Computed values

Task: estimate the HISS result for La on Hf's site next to a vacancy of O in monoclinic HfO2 (P21/c) (on the O site with 3 Hf neighbours at a mean 2.08 Å, net spin 0 μB at charge -1 and 1 μB at charge -2) (remark: the host also self-traps holes; such values missed their lab check).
Answer: emission FWHM at 0 K for hole capture in charge state -2 0.49 eV